| Compound | Symmetry | Theory | Result |
|---|---|---|---|
| FeRh5Cu2 | I4/mmm | r2SCAN | net magnetic moment μ 0.00 μB per atom |
| orthorhombic Ti$_{5}$Rh$_{6}$Pd | Immm | r2SCAN | Pd-site V$_{zz}$ 2.75 ×10²¹ V/m²; EFG asymmetry parameter η at the Pd site 0.89; Pd quadrupolar coupling constant C$_{Q}$ (absolute value) 43.9 MHz; highest Pd NQR frequency 11.8 MHz |
| K3Co2F7 | C2 | r2SCAN+U | energy offset ΔE to the next same-spin valence band 0.00 eV |
| Cs2RbH3 | P-3m1 | r2SCAN+rVV10 | electron eff. mass (ab plane) 0.46 m₀; c-axis electron effective mass 0.57 m₀ |
| rhombohedral MgNi$_{6}$In$_{8}$ | R-3 | r2SCAN | interband ε$_{2}$ at 3 eV 13; interband ε$_{2}$ at 5 eV 8.3 |
| trigonal Mg$_{2}$CdO$_{3}$ | P-3m1 | GW (G0W0@r2SCAN) | calculated direct gap E$_{g}$^dir 4.47 eV; QP renormalization factor Z$_{VBM}$ 0.77; quasiparticle weight at the conduction band minimum 0.83; calculated band gap in the presence of spin-orbit coupling 4.34 eV; calculated minimum direct band gap with spin-orbit coupling 4.47 eV |
| orthorhombic Y$_{3}$AuZn | Cmcm | r2SCAN | Bader partial charge averaged over Y sites 1.24 e; Bader partial charge averaged over Au sites -2.20 e; Bader partial charge averaged over Zn sites -1.38 e |
| triclinic K$_{2}$CeCuCl$_{8}$ | P-1 | r2SCAN+U+rVV10 | heat of formation -1.84 eV atom⁻¹ |
| tetragonal CePt$_{3}$B | P4mm | r2SCAN | absorption cross section per unit volume of a small sphere in water from 400 to 700 nm 12 μm²/μm³; absorption cross section per unit volume of a small sphere in water from 700 to 1350 nm 3.2 μm²/μm³ |
| trigonal FeBPO$_{4}$(OH)$_{2}$ | P3$_{2}$21 | r2SCAN+U | energy above the convex hull 0.0 meV per atom; theoretical density 3.11 g/cm^3 |
| monoclinic Y$_{2}$Ni$_{3}$Si$_{2}$ | C2/m | r2SCAN | DOS(E$_{F}$) 0.65 per eV per atom |
| Hf2TiTe4 | C2/m | r2SCAN+rVV10 | net magnetic moment μ 0.00 μB per atom |
| rhombohedral Ba$_{6}$IrF | R-3 | r2SCAN | plasma energy ħω_p 1.48 eV; rms band velocity at the Fermi level 2.79 ×10⁵ m/s; product of resistivity and mean free path 65.4 ×10⁻¹⁶ Ω m²; min. plasma freq. 1.41 eV; largest principal value of ω$_{p}$ 1.59 eV; product of bulk resistivity and mean free path (ρ$_{0λ}$) along the optimal axis 59.7 ×10⁻¹⁶ Ω m² |
| monoclinic Sc$_{2}$HfNb$_{3}$N$_{6}$ | C2/m | r2SCAN | Re(ε) at 633 nm -12; imaginary permittivity ε″ at 633 nm 22 |
| K3CdNi2F9 | P-3m1 | HSE06 | largest magnitude of the magnetisation integrated over one Ni-centred atomic sphere 1.75 μ_B |
| SrLa4Al4TiO15 | Pmma | r2SCAN | energy above the convex hull 7 meV per atom; E$_{coh}$ per atom 6.74 eV atom⁻¹; theoretical density 6.23 g/cm^3 |
| tetragonal Mn$_{3}$Si$_{4}$ | I4/mmm | r2SCAN | Mn-3d N(E$_{F}$) per eV per Mn atom 0.73; Si-3p N(E$_{F}$) per eV per Si atom 0.069 |
| trigonal Sr$_{3}$ZnGe$_{2}$O$_{8}$ | P-3m1 | r2SCAN | electron density-of-states effective mass 0.37 m₀; effective density of states for electrons at T = 300 K 5.6e+18 per cm³; spacing of the two lowest CBs 2.29 eV; effective hole mass 1.9 m₀; m$_{dh}$* 6.7 m₀; valence-band effective DOS at 300 K 4.4e+20 per cm³ |
| orthorhombic Na$_{2}$MgS$_{2}$ | Ibam | r2SCAN | Na-site V$_{zz}$ -1.17 ×10²¹ V/m²; EFG asymmetry parameter η at the Na site 0.78; Na quadrupolar coupling constant C$_{Q}$ (absolute value) 2.93 MHz; highest Na NQR frequency 1.61 MHz; Mg-site V$_{zz}$ 1.10 ×10²¹ V/m²; EFG asymmetry parameter η at the Mg site 0.12 |
| SrAgSbSe3 | P21/m | r2SCAN+rVV10 | VBM-referenced center of mass of the occupied Se 4p partial DOS -2.50 eV |
| monoclinic Na$_{2}$CoGa$_{2}$O$_{6}$ | C2/m | r2SCAN+U shifted to the HSE06 gap | refractive index at 589 nm normal to the ab plane 1.95; a-axis refractive index at 589 nm 2.26; b-axis refractive index at 589 nm 2.31 |
| tetragonal Sr$_{2}$MgAg$_{7}$ | P-4m2 | r2SCAN | interband ε$_{2}$ at 3 eV 2.9; interband ε$_{2}$ at 5 eV 3.5 |
| rhombohedral LaPd$_{4}$GaAl$_{2}$ | R-3m | r2SCAN | interband ε$_{2}$ at 0.5 eV 105; interband ε$_{2}$ at 0.75 eV 47; interband ε$_{2}$ at 1 eV 31; interband ε$_{2}$ at 1.25 eV 26; interband ε$_{2}$ at 1.5 eV 17; interband ε$_{2}$ at 2 eV 8.7 |
| trigonal Ac$_{3}$Ni$_{2}$ScO$_{9}$ | P-3m1 | r2SCAN+U | calculated VBM–CBM gap 0.00 eV |